First-principles data

ordered GeSe0.25S0.75 [P-1, no. 2], interstitial Ta atom (Ta_i), alloy with ordered site occupancies / r2SCAN+rVV10 (remark: the spin is unsure; a lower state may be missing; this charge state isn't settled) / local moment on the Ta atom (charge +4, in its PAW sphere) 0.51 μB / local moment on the Ta atom (charge +3, in its PAW sphere) 0.92 μB / local moment on the Ta atom (charge -1, in its PAW sphere) 0.89 μB / local moment on the Ta atom (charge -2, in its PAW sphere) 0.55 μB
normal spinel magnesium aluminium oxide, Ta on the Mg site (TaMg) / r2SCAN (remark: the spin is unsure) / local moment on the Ta atom (charge +1, in its PAW sphere) 1.46 μB / local moment on the Ta atom (charge 0, in its PAW sphere) 1.77 μB / local moment on the Ta atom (charge -1, in its PAW sphere) 1.08 μB